Simulation summary

Calculations on Y2RuZnC (P4/mmm) (+1% biaxial strain in the (100) plane) with r2SCAN+rVV10+SOC yield a near-Fermi-level density of states (DOS, window half-width ≈ 0.2 eV) of 0.270 states/eV per atom.
Calculations on Mo₃S₄Se₂ (Cm) (at 6 GPa) with HSE06+D3 yield a volume per atom of 16.7 Å3/atom.
With DFT-PBEsol, we obtain for SrNiMnGe₂ (I4̄m2) a mass density of 6.437 g/cm^3, a mean nearest-neighbour distance of 2.568 Å, a cell parameter a of 4.128 Å, a lattice parameter c of 10.49 Å and an avg. NN distance at the Ni site (4 neighbors) of 2.400 Å.
With HISS, we obtain for MnPd₂Al₄ (R3̄m) (NM calculation) a calculated bandgap energy of 0.00 eV.